Computed values

| crystal | symmetry | functional | remark | ΔEf [eV/atom] |
|---|---|---|---|---|
| cubic Sc4Se3N | Pm-3m, #221 | LDA | doubtful: it includes the strain energy of another functional's geometry | -1.6 |
| rhombohedral Ta2NbN3 | R32, #155 | r²SCAN+rVV10 | doubtful: it includes the strain energy of another functional's geometry | -1.4 |
| CdAlGaS4 | I-4 | PET-OMAD-S (machine-learned potential) | - | -0.8 |
| tetragonal Na2HgO2 | I4/mmm, #139 | PBEsol+D3 | doubtful: it includes the strain energy of another functional's geometry | -1.2 |
| trigonal Hf2NbN3 | P-3m1, #164 | WC | doubtful: it includes the strain energy of another functional's geometry | -1.6 |
| tetragonal TaTiC2 | P-4m2, #115 | r2SCAN | - | -0.4 |
| hexagonal ordered Si0.5Sn0.5 | P-6m2, #187 | PBE | - | 0.1 |
| Ta3NbC4 | I4/mmm | r2SCAN | - | -0.7 |